## amorphous InGaZnO4 (cooled at 3 K/ps), O atom (bonded to 2 In and 2 Zn; 2.86 Å from the defect) at an O vacancy holding one H (charge -1; as H on metal; the missing O was bonded to 2 In, 1 Ga and 1 Zn; nearest metals In at 1.3 Å, In at 2.1 Å, Ga at 2.3 Å, Zn at 2.7 Å and Ga at 3.4 Å)
r²SCAN results
remark: such values missed their lab check; a learned potential made the glass; metals trap two of the electrons, and in HSE06 such forms are almost never as stable as charge +1
¹⁷O C_Q: 3.12 MHz
asymmetry parameter of the nuclear quadrupole interaction: 0.33